First-principles data

formula, space group, functional, result
rhombohedral Zn-Al compound Zn4Al, "R-3m, rhombohedral", r2SCAN meta-GGA, elastic constant (C11) 114 GPa; elastic constant (C12) 62.5 GPa; elastic constant (C13) 81.6 GPa; elastic constant (C33) 114 GPa; elastic constant (C44) 30.3 GPa; elastic constant (C14) 23.0 GPa
monoclinic copper palladium bromide CuPdBr4, "C2/m, monoclinic", r2SCAN+U+rVV10, mean Bader charge (Cu) 0.80 e; mean Bader charge (Pd) 0.49 e; mean Bader charge (Br) -0.32 e
TlSe-type TlInS2, I4/mcm, r2SCAN+rVV10, electron density of states mass 0.42 m_e; effective density of conduction states at 300 K 6.9e+18 per cm³; distance to the next conduction band 1.72 eV; hole mass 0.57 m_e; hole density of states mass 0.69 m_e; effective density of valence states at 300 K 1.4e+19 per cm³
orthorhombic titanium vanadium oxide Ti2VO4, "Fdd2, orthorhombic", r2SCAN+U, Curie temperature 382 K; mean field temperature 736 K; Curie Weiss temperature -720 K; magnon bandwidth 292 meV; spin wave stiffness 769 meV Å²; exchange stiffness 4.1 pJ/m
tetragonal Ta4S9Cl8, "I4mm, tetragonal", r2SCAN+rVV10, energy above hull 21 meV/atom; cohesive energy 4.58 eV/atom; density 4.10 g/cm³; formation energy with spin-orbit coupling -1.173 eV/atom
orthorhombic Zr-Zn compound ZrZn, "Pnma, orthorhombic", r2SCAN meta-GGA, mean Bader charge (Zr) 1.12 e; mean Bader charge (Zn) -1.12 e
Ba2Ag3In4Sn, P-4m2, r2SCAN meta-GGA, states at the Fermi level per eV per atom of its element (Ba 5d) 0.60; states at the Fermi level per eV per atom of its element (Ag 4d) 0.060; states at the Fermi level per eV per atom of its element (In 5s) 0.052; states at the Fermi level per eV per atom of its element (In 5p) 0.58; states at the Fermi level per eV per atom of its element (Sn 5s) 0.053; states at the Fermi level per eV per atom of its element (Sn 5p) 0.28
Th3P4-type Nd3Te4, -, r2SCAN+rVV10, field gradient Vzz (Te) 3.26 ×10²¹ V/m²; field gradient's asymmetry (Te) 0.00
VPO4, Pnma, r2SCAN+U, shear modulus 55.0 GPa; Young's modulus 129 GPa; Poisson ratio 0.17; density 3.46 g/cm³; hydrostatic bulk modulus 64.4 GPa; universal anisotropy index 0.36
Ho2RhIn8, P4/mmm, r2SCAN meta-GGA, reflectance (450 nm) 64 %; reflectance (550 nm) 65 %; reflectance (633 nm) 63 %; reflectance (650 nm) 64 %
cubic calcium platinum oxide Ca2Pt2O7, "Fd-3m, cubic", r2SCAN meta-GGA, field gradient Vzz (Ca) -6.17 ×10²¹ V/m²; field gradient's asymmetry (Ca) 0.00; quadrupole coupling size (Ca) 6.09 MHz; highest NQR line (Ca) 1.31 MHz
Cs2PdF6, Fm-3m, r2SCAN meta-GGA, field gradient Vzz (Cs) 0.00 ×10²¹ V/m²; field gradient Vzz (Pd) 0.00 ×10²¹ V/m²; field gradient Vzz (F) 21.2 ×10²¹ V/m²; field gradient's asymmetry (F) 0.00
monoclinic Eu(NO3)3, "P2_1/c, monoclinic", r2SCAN+rVV10, electron mass within layers 10 m_e; electron density of states mass 11 m_e; effective density of conduction states at 300 K 9.2e+20 per cm³; distance to the next conduction band of its spin 0.00 eV; distance to the conduction bottom of the other spin 3.25 eV; hole mass 6.2 m_e
orthorhombic Mg-Ga-Al compound Mg3Ga6Al, "Immm, orthorhombic", r2SCAN meta-GGA, bulk modulus 58 GPa
trigonal hafnium zirconium tin carbide HfZrSnC, "P-3m1, trigonal", HSE06 hybrid DFT, computed band gap 0.00 eV
tetragonal La-Y-In compound La6YIn, "P4/mmm, tetragonal", r2SCAN meta-GGA, nearest neighbours (La–In) 3.62 Å; nearest neighbours (La–La) 3.62 Å; nearest neighbours (La–Y) 3.66 Å